Computed values

Compound & System & Method & Remark & net areal density of Ru atoms added per cycle at 400 °C [atoms/nm²] \\
\hline
ruthenium thermal ALD on the Ru(0001) surface by alternating Ru(CH2CHCHCH2)(CO)3 and N2H4 pulses & doses: 10 Pa for 2 s then 100 Pa for 10 s, with 5 s purges & a mean-field microkinetic model on rev-vdW-DF2 (worse than guessing on published processes) & this model missed its lab check; the precursor already loosens a ligand as it lands; the model has no sink for the precursor's carbon, so any that stays limits growth; self-limited growth & 4.0 \\